DFT results

Compound & Space group & Case & Method & Remark & Result \\
\hline
SnSiGe$_{2}$ & P$\bar{4}$m2, #115 & - & LDA & doubtful: it includes the strain energy of another functional's geometry & formation energy 0.09 eV per atom \\
Ga$_{2}$InAlN$_{2}$As$_{2}$ & Pm, #6 & periodic 1/1 multilayer & r2SCAN & - & density of states within about 0.4 eV of the Fermi level 0.096 states/eV per atom \\
cadmium iodide (CdI$_{2}$) & - & two-dimensional structure, 2L, θ = 180°, I aligned over a deeper I atom & revPBE+D3(BJ)+SOC & - & electron affinity 3.75 eV \\
Pt$_{2}$GeSi & Pmc2$_{1}$, #26 & - & r2SCAN & - & formation energy -0.57 eV per atom \\